Computed values

* Co6MoTi in P-6m2, ε_biax = -1.2% in the (0001) plane: r2SCAN meta-GGA V/N 10.9 Å³/atom
* GaInN4Y2 in P2/m: GW (G0W0@PBE) computed energy band gap 2.38 eV